compound, case, functional, remark, result
O vacancy with added NH near the interface of SiO2 on Si0.5Ge0.5(001) strained to Si, "0.3 Å deep in Si₀.₅Ge₀.₅, measured from interface 1", HSE06, one site in one model; not checked against measurements, "BE relative to a free NH radical (positive = bound), charge state 0 initial and final 6.09 eV; binding energy (bound if positive) w.r.t. the free NH radical, p-type limit with EF at the VBM of Si₀.₅Ge₀.₅ 6.09 eV; binding energy (positive if bound) relative to a free NH radical, Fermi level at mid-gap of Si₀.₅Ge₀.₅ 6.09 eV; NH binding energy (positive = bound), free-radical reference, Fermi level at the bottom of the Si₀.₅Ge₀.₅ conduction band 6.09 eV"
an O vacancy with added NH near the interface of orthorhombic HfO2(100) on amorphous SiO2, 0.3 Å into the orthorhombic HfO2 from interface 1, HISS, one site in one model; a nearby site is lower; a lower state of another sort isn't counted; includes a wider rearrangement of the stack; its depth differs with its charge; not checked against measurements, "BE relative to a free NH radical (positive = bound), charge state +2 initial and final 1.88 eV"